an O vacancy in amorphous InGaZnO4 of low density (4.75 g/cm³), 168-atom sample no. 5 by DFT (r2SCAN) (remark: a learned potential made the glass; not checked against measurements; the RPA puts such levels lower in energy) => (+2/0) charge transition level below the conduction band minimum, between the most stable site of each charge state 0.07 eV